Simulation summary

## amorphous InGaZnO₄ cooled from the melt at 270 K/ps, O atom (neighbours Ga at 1.83 Å (which has 4 O), Ga at 1.93 Å (5 O), Ga at 2.08 Å (5 O)), no defects, quench #5, broadening = 1 eV, energy calibrated to expt. ZnO peak
r2SCAN with half a core hole results
remark: not checked against measurements; a learned potential made the glass
peak cross-section of the O K-edge absorption (1st of 4 peaks): 1.03 Mb
peak cross-section of the O K-edge absorption (2nd of 4 peaks): 1.09 Mb
peak cross-section of the O K-edge absorption (3rd of 4 peaks): 0.89 Mb
peak cross-section of the O K-edge absorption (4th of 4 peaks): 0.89 Mb

## ordered Hf₀.₅Zr₀.₅O₂ (space group Pc, no. 7), Fe dopant on a Hf site (Fe_Hf), total magnetic moment 4 μB for q = +2 and 5 μB for q = +1, metastable configuration at q = +1
DD-r2SCAN results
remark: the same atoms are lower as another defect; a lower electronic state was found; the carrier changes its orbital on the way; the host also self-traps holes; from an extrapolated curve; such barriers missed their lab check, and real ones can be far lower
classical capture barrier from the configuration-coordinate curves (hole capture at charge +1): 0.03 eV
Marcus capture barrier (hole capture at charge +1): 0.06 eV

## GaN (gallium nitride), Al-B pair (Al_Ga–B_Ga), net charge +1, electron spin 1/2, roughly Cs local symmetry
PBEsol on HSE06 geometries results
net spin on all the Al atoms: 0.00 electrons
net spin on all the B atoms: 0.00 electrons
net spin on all the Ga atoms: 0.00 electrons
net spin on all the N atoms: 0.99 electrons

## bixbyite-structure In₂O₃(111) surface hydroxylated with 3.4 bridge-bonded OH per nm², reaction O-H* + InCl3 → O-InCl2* + HCl (first ligand exchange), slab model with a 1.78 nm² lateral cell
transition-state theory on ωB97M-V//r2SCAN+rVV10 results
remark: r2SCAN+rVV10 missed its lab check on barriers; a barrierless path may exist; a higher saddle may lie on the way; the products lie above the transition state; the saddle may be that of another motion
log10 of the rate constant of crossing the barrier in s⁻¹ (from the adsorbed state, 100 °C): -9.6
log10 of the rate constant of crossing the barrier in s⁻¹ (from the adsorbed state, 200 °C): -4.8
log10 of the rate constant of crossing the barrier in s⁻¹ (from the adsorbed state, 300 °C): -1.6
log10 of the rate constant of crossing the barrier in s⁻¹ (from the adsorbed state, 400 °C): 0.7

## amorphous Ga-Zn-O with Ga:Zn = 2:1, O atom (bonded to 1 Ga and 2 Zn at 1.82 to 1.94 Å), quenched sample no. 3, free of defects
r2SCAN with semicore states results
remark: such values missed their lab check; a learned potential made the glass
quadrupole coupling C_Q of ¹⁷O: 4.14 MHz

## Pb-alloyed SrTiO₃ perovskite with 6 Pb on the Sr sublattice per 8 formula units, single SQS, relaxed to zero stress
HSE06 on r2SCAN+rVV10 geometries results
remark: not checked against measurements
energy relative to 0.25 perovskite SrTiO3 + 0.75 perovskite PbTiO3: 31.7 meV per formula unit

## bare Mo(110), band of the Si-H stretch of SiH bonded to three Mo (one mode per cell) at the reacting site before the step SiH3* → SiH2* + H* (earlier: SiH4 dissociates at its bond to H), 1.1 nm² cell
GGA-PBEsol results
mean length of the stretching bonds: 1.500 Å

## amorphous InGaZnO_x (In/Ga/Zn molar ratio 1/4/1), O atom (bonded to 2 Ga and 1 Zn; 3.65 Å from the defect) at interstitial H (charge +1; as a hydroxyl; nearest metals Ga at 2.4 Å, Zn at 2.5 Å, In at 2.6 Å, In at 2.8 Å and Zn at 3.4 Å)
r²SCAN results
remark: not checked against measurements; a learned potential made the glass; without the cell's charged background, about 0.2 eV higher per unit of positive charge; with the core hole its sign may differ
initial-state O 1s binding-energy shift (relative to its element's mean in the defect-free film): 0.35 eV
initial-state O 1s binding-energy shift (relative to the same atom without the defect): 0.42 eV

## rutile O₂Ti, Cr dopant on a Ti site (Cr_Ti), charge 0, spin 1, about C2 symmetry, nucleus: Ti with 6 O at 1.90 to 2.01 Å, 2.93 Å from the atom with the most spin, mean of 2 alike
HSE results
remark: hardly checked against measurements for such a metal
isotropic ⁴⁷Ti hyperfine coupling a: -2.86 MHz
axial ⁴⁷Ti hyperfine coupling b (A∥ = a + 2b): -0.24 MHz

## H-Si(110) surface with each top Si atom singly terminated, etch step (*Si)(*SiH)2SiH + Br2(g) → (*SiH)2SiHBr + *SiBr (Br2 breaking the Si-Si back bond), simulation box with 1.25 nm² in-plane area
RPBE//r2SCAN+rVV10 results
remark: not checked against measurements
reaction energy (from the separated reactants to the product): -0.65 eV

## SiH3 adsorbed on Ru(0001) precovered with 3.1 Me-amd per nm², 1.59 nm² cell, Me-amd: N,N'-dimethylacetamidinate
rev-vdW-DF2 results
net Bader charge on the adsorbate: 0.11 e
work function change on adsorption: 0.01 eV
highest harmonic wavenumber of the adsorbate: 1990 cm-1

## solid Co(C19H29Si) (C19H29Si has SMILES CC1=C(C)C(C[Si]([c-]2cccc2)(C(C)C)C(C)C)=C1C), molecular solid, P21/c, 4 f.u. per primitive cell
rev-vdW-DF2 results
density: 1.290 g/cm³
lattice constant along the unique axis: 17.312 Å